Computed values

At the PBEsol on HSE06 geometries level, the germanium-magnesium pair (Ge_Al–Mg_Al) in w-aluminium nitride (charge -1, spin 1/2, about C1 symmetry, nucleus: Al with 4 N at 1.86 to 1.91 Å, 3.15 Å from the atom with the most spin) (remark: this charge is never the stable one; rough, as it's sensitive to the k-mesh; the isotropic part lacks core polarization) shows a ²⁷Al isotropic hyperfine coupling constant of 15.7 MHz and a b(²⁷Al) = (A_∥ − A_iso)/2 of 1.05 MHz.
At the DD-PBE0 on HSE06 geometries level, the fluorine-nitrogen pair (F_O–N_O) in alpha-aluminium oxide in #167 (charge +1, spin 1/2, about C1 symmetry, nucleus: Al with 5 O at 1.82 to 2.03 Å and 1 N at 2.10 Å, 2.1 Å from the atom with the most spin) (remark: the isotropic part lacks core polarization) shows a ²⁷Al isotropic hyperfine coupling constant of 7.99 MHz and a b(²⁷Al) = (A_∥ − A_iso)/2 of 4.51 MHz.